Simulation summary

[MS-PBEl] Sr3Mg2 intermetallic (space group P4/mmm, tetragonal), (110) surface, 11.8 Å film (remark: doubtful: it includes the strain energy of another functional's geometry): surface formation energy = 0.43 J m-2
[DFT (LDA)] Mg3Zn8Ga intermetallic (space group Cm, monoclinic): density of states within about 0.4 eV of the Fermi energy = 0.273 states/eV per atom
[revTPSS] rhenium chromium iron silicide Re8CrFeSi6 (space group I-42m, tetragonal) (remark: doubtful: it includes the strain energy of another functional's geometry): formation enthalpy = -0.24 eV atom⁻¹
[DFT-HSE06] rhombohedral BiAlO3 (space group R3c), Cu substituting for Bi, 1 in 8: unit-cell parameter a = 5.325 angstrom, c lattice constant = 13.36 angstrom, change in cell volume per atom = -1.251 %
[PET-OMat-S (machine-learned potential)] TiNbWAl5 (space group P4/mmm), Zn substituting for Al (next to 6 Al, 2 Nb, 2 Ti and 2 W), 1 in 20: substitution energy E_sub = 0.18 eV
[DFT-HSE06] IrPtNi2Al4 intermetallic (space group I4mm, tetragonal), (100) surface, 8.1 Å film: work function Φ = 5.00 eV
[DFT-r2SCAN] TaVGe (space group P4/nmm), (100) surface, 7.1 Å film: work function Φ = 4.31 eV
[DFT-PBEsol] BiNiF6 (space group R-3), Cd substituting for Ni, 1 in 4 (remark: doubtful: it relaxed to a cell whose proportions differ from the given one's by over 8%): density of states within about 0.4 eV of the Fermi energy = 0.206 states/eV per atom, near-EF spin polarization = 65.28 %, net μ_spin per cell = 2 μ_B, largest on-site spin moment = 0.646 μ_B
[DFT-r2SCAN] YScIr (space group Pnma), (001) surface, 8.6 Å film: work function Φ = 3.01 eV
[HISS] As2CoO6(11-20) (space group P-31m, trigonal), 9.6 Å film (remark: not the ground state): calculated band gap Eg = 4.74 eV
[DFT-HSE06] protactinium tetrachloride(001) (space group I41/amd, tetragonal), 13.1 Å film: valence band maximum below the vacuum level = 6.02 eV
[HSE06+D3] Mo3Se4Te4W (space group Cm, monoclinic), two-dimensional (2D) nanosheet, 1 layer (remark: doubtful): electron affinity (EA) = 3.99 eV
[DFT-r2SCAN] barium indium oxide Ba4InO, (001)-oriented slab, about 9 Å thick (on the ordered crystal's own axes), with Pb for the outermost Ba: work function Φ = 2.17 eV
[DFT-r2SCAN] CCaCsFO3 (space group P-62m, hexagonal), boron-on-carbon substitution (site 2 of 2), 1 in 6: substitution energy E_sub = -0.23 eV
[DFT-HSE06] NbMnPt14 intermetallic (space group P4/mmm, tetragonal), neutral platinum vacancy (site 2 of 5), 32-atom cell (remark: doubtful): net μ_spin per cell = 15.29 μ_B
[WC] CaFeCoC2 (space group I-4m2) (remark: doubtful: it includes the strain energy of another functional's geometry): formation enthalpy = -0.20 eV atom⁻¹
[HISS] L12 MnPd3: magnetic moment = 1.30 Bohr magnetons per atom
[PBEsol+SOC] Na2O6TeTi (space group R3, rhombohedral), neutral tellurium vacancy, 40-atom cell: net μ_spin per cell = 6 μ_B, largest on-site spin moment = 0.789 μ_B, highest atom-resolved orbital moment mL in absolute value = 0.006 μ_B
[PBE0] barium magnesium iron hydride BaMg2FeH8 (space group P-3m1, trigonal), copper-on-magnesium substitution, 1 in 6 (remark: doubtful): calculated widest band gap in the vicinity of the Fermi level = 1.992 eV
[optB88-vdW+U] dysprosium nickel germanide DyNi2Ge2 (space group I4/mmm, tetragonal): density of states within about 0.4 eV of the Fermi energy = 1.148 states/eV per atom, near-EF spin polarization = -41.20 %, largest on-site spin moment = 4.370 μ_B
[DFT-PBEsol] Y4HfC5 (space group I4/m): volume = 15.0 Å³/atom
[DFT-r2SCAN] Ga2GeO5 (space group Pnnm, orthorhombic): calculated widest band gap in the vicinity of the Fermi level = 3.289 eV, calculated E_LUMO − E_HOMO = 3.289 eV
[DFT-PBEsol] AsLi2NaO4(110) (space group Pmn21, orthorhombic), 8.4 Å film: electron affinity (EA) = 1.47 eV
[BLYP] tantalum osmium antimonide TaOsSb, (110)-oriented slab, about 13 Å thick (on the ordered crystal's own axes), with Bi for the outermost Sb: calculated band gap Eg = 0.00 eV
[DFT (LDA)] molybdenum vanadium selenide Mo3VSe8 (space group Pmm2, orthorhombic): density of states within about 0.4 eV of the Fermi energy = 0.360 states/eV per atom
[DFT-r2SCAN] Y2Ru3Cu intermetallic (space group R-3m, rhombohedral), neutral antisite copper on the ruthenium sublattice, 24-atom cell, from the pure elements: formation enthalpy = -0.01 eV
[DFT-r2SCAN] MnO5Se2(001) (space group C2/c, monoclinic), 12.7 Å film: valence band maximum below the vacuum level = 5.06 eV
[r2SCAN+SOC] CrIr3 (space group Pm-3m), Pt substituting for Cr, 25% Pt: density of states within about 0.4 eV of the Fermi energy = 0.821 states/eV per atom, net μ_spin per cell = 3.937 μ_B, largest on-site spin moment = 2.507 μ_B, highest atom-resolved orbital moment mL in absolute value = 0.075 μ_B
[DFT-r2SCAN] Cd5SSe3Te (space group Cm, monoclinic) (remark: doubtful: the cell and its end members may not have kept one structure): mixing enthalpy with respect to C2/m Cd5STe4 and C2/m Cd5SSe4 = 8.227 meV atom⁻¹
[r2SCANh] indium aluminum gallium antimonide InAl3GaSb5 (space group Cm, monoclinic): median photon energy hν for optical transitions = 4.154 eV
[DFT-r2SCAN] CO4Ti8 (space group P-4m2, tetragonal), neutral titanium interstitial, 26-atom cell: density of states within about 0.4 eV of the Fermi energy = 0.549 states/eV per atom
[vdW-DF3-opt2] ScZr4In5 (space group P4/mmm) (remark: doubtful: it includes the strain energy of another functional's geometry): formation enthalpy = -0.37 eV atom⁻¹